Simulation summary

rev-vdW-DF2 predicts that HI on Si-terminated tetragonal MoSi$_2$(112) with 6.5 preadsorbed I atoms per nm² (slab area 1.24 × 10⁻¹⁴ cm² per cell) (remark: the surface itself rearranges; the layer has a lower arrangement that the search missed) has an iodine–hydrogen bond length in the adsorbate of 1.65 angstrom.